Computed values

When ordered Cs$_{0.25}$K$_{0.5}$Li$_{0.25}$Ge$_{0.5}$Si$_{0.5}$ [Cmcm] is calculated with r²SCAN, the ΔE$_f$ is -0.2 eV/atom.